DFT results

formula  symmetry  functional  calculated band gap of the monolayer [eV]
Ga2S3  C2/m  HSE06  2.62